DFT results

| Crystal | Symmetry | System | Theory | Remark | Isotropic ⁶⁹Ga hyperfine coupling a [MHz] | Axial ⁶⁹Ga hyperfine coupling b (A∥ = a + 2b) [MHz] |
|---|---|---|---|---|---|---|
| wurtzite GaN | P6₃mc | substitutional Pt impurity at the Ga site (PtGa), charge 0, spin 3/2, about C3v symmetry, nucleus: Ga with 4 N at 1.94 to 1.96 Å, 5.21 Å from the atom with the most spin | hybrid DFT (HSE06) | the isotropic part lacks core polarization | 2.45 | 0.33 |